When ordered MgSe0.25Te0.75 (Cm) (+3% biaxial strain in the (001) plane) is calculated with B3LYP, the theoretical smallest direct gap is 3.056 eV.